formula  symmetry  functional  result
layered monoclinic germanium(IV) selenide  -  r2SCAN+rVV10  C46 -0.9 GPa
IrNiZrSc  F-43m, No. 216  r2SCAN  C11 201 GPa; C12 137 GPa; C44 64.3 GPa
RbZn2Se2O7H  P-1, No. 2  r2SCAN  C45 1.0 GPa; C46 -1.5 GPa; C56 7.1 GPa
GaMn2ZnO6  P1, No. 1  r2SCAN+U  C11 358 GPa; C12 167 GPa; C13 136 GPa; C22 335 GPa; C23 121 GPa; C33 301 GPa